Computed values

Ag3Pd2Mo2Cl13 in P-1
functional: r2SCAN+U+rVV10
volume: 23.2 Å³ per atom

LiLuGe2O6 in P-31c, gap: HSE06, wavelength: 589, thickness: 500
functional: r2SCAN with independent particles and HSE06's gap, at long wavelengths
long-wave refractive index by independent particles: 1.88
long-wave birefringence by independent particles: 0.024

La2Zn7 in Cmcm
functional: PBE
energy of formation: -0.29 eV per atom

GeO2 in I-4
functional: r2SCAN
density: 2.56 g/cm³
energy above competing phases: 117 meV/atom
cohesive energy: 4.89 eV/atom
experiment: GeO2 (phase not stated): cohesive energy = 5.01 eV per atom (heats of formation); GeO2 (α): density = 6.239 g/cm³

GaI3 in P21/c
functional: HSE06
calculated band gap: 3.18 eV

FeB-type HfB in Pnma
functional: PBE
energy of formation: -0.72 eV per atom
experiment: HfB (phase not stated): formation enthalpy = -47 kcal/mol (298 K)

elpasolite Cs2KAlF6
functional: HSE06
energy of formation: -3.30 eV per atom

MnCrO3 in Cc
functional: r2SCAN+U
net moment: 0.00 μB per atom

BaHgSe2 in Cmc21
functional: r2SCAN+rVV10
bulk modulus: 29 GPa

K3Hg2Sc3O8 in P-1
functional: r2SCAN
bulk modulus: 64 GPa

RbTlTe2 in I-4
functional: r2SCAN+rVV10
net moment: 0.00 μB per atom

IO3 in P-1
functional: r2SCAN+D4
energy of formation: -0.13 eV per atom

GeC6F3 in P1, non-spin-polarized
functional: r2SCAN+rVV10
energy of formation: -0.94 eV per atom

Cr5SBr8 in C2/m
functional: r2SCAN
density: 4.11 g/cm³
energy above competing phases: 35 meV/atom
cohesive energy: 3.18 eV/atom

Fe3CrO6 in C2
functional: r2SCAN+U
energy of formation: -1.83 eV per atom

Li2PtSi in F-43m
functional: r2SCAN
energy of formation: -0.70 eV per atom